| compound | space group | functional | result |
|---|---|---|---|
| Tl3AgI5 | P-62c | r2SCAN+rVV10 shifted to the HSE06 gap | energy at which direct absorption first reaches 10 per micrometre 1.75 eV; limiting efficiency of a 0.5-micrometre-thick solar cell based on the direct absorption spectrum 25.3 % |
| intermetallic Ba6IrCu2 | Pnnm | r²SCAN | n(Ba 5p) per atom summed over filled states 6.0; DOS-weighted average of E − EF over occupied Ba 5p states -14.28 eV; n(Ir 5d) per atom summed over filled states 8.9; DOS-weighted average of E − EF over occupied Ir 5d states -2.00 eV; n(Cu 3d) per atom summed over filled states 9.9; DOS-weighted average of E − EF over occupied Cu 3d states -2.92 eV |